Simulation summary

CoSi2 (space group Fm-3m), free-standing 3.01 nm thick (110) film, 16 atomic layers
functional: DFT (r2SCAN)
remark: this method missed its lab check on elements' work functions
Φ: 4.93 eV